Simulation summary

| Crystal | System | Functional | Remark | Adsorption energy prior to reaction (negative values indicate binding) [eV] |
|---|---|---|---|---|
| a-SiO₂ at a surface coverage of 4.1 OH/nm² | reaction (O)2Zr(NMe2)2* + H2O → (O)2Zr(NMe2)(OH)* + HNMe2 (co-reactant's ligand exchange; following O-H* + Zr(NMe2)4 → O-Zr(NMe2)3* + HNMe2 and then O-H* + O-Zr(NMe2)3* → (O)2Zr(NMe2)2* + HNMe2; the grafted Zr is bonded to two O and one OH of the surface), simulation cell of area 1.45 nm² | rev-vdW-DF2//r2SCAN+rVV10 | not checked against measurements; includes a rearrangement of the surface; one patch of a glass that a learned potential made | -0.73 |